First-principles data

crystal, space group, case, method, result
monoclinic BiRuO5H2, Cc, -, HSE, computed smallest direct gap 1.67 eV
RhZrSbSe5, P21/m, -, r²SCAN+rVV10, formation energy per atom -0.79 eV/atom
PbIr4Te3, P63/mmc, -, r²SCAN, modulus of rigidity 40 GPa; Young's modulus 110 GPa
HfNbSi2, Pc, -, r²SCAN, computed energy band gap 0.00 eV
MnScZrS4, Imma, -, r²SCAN, "V_avg (vs. Li, lower cutoff 0.05 V) 0.74 V; capacity for lithium uptake on discharge to 0.05 V 671 mAh/g; relative volume change upon reaction with lithium down to 0.05 V 65 %"
tetragonal Ru3VSi2, P4/nmm, (101) slab, r²SCAN, electron work function 4.68 eV
tetragonal CoYC, P4_2/mmc, (102) slab, GGA-PBEsol, surface energy per unit area 1.87 J/m²
BaSnSb2S6, Pmn21, -, r²SCAN, total magnetic moment per atom 0.00 Bohr magnetons per atom
monoclinic SnCrSeO4, P2_1, -, r²SCAN+U+rVV10, V/N 14.2 Å³/atom
triclinic VGd, P-1, -, r²SCAN, V/N 23.8 Å³/atom
monoclinic CsMgCl3·6H2O, C2/c, (001) slab, r²SCAN, surface energy per unit area 0.22 J/m²
chalcopyrite BeCN2, I-42d, compare: structure, LDA, computed LDA band gap 3.77 eV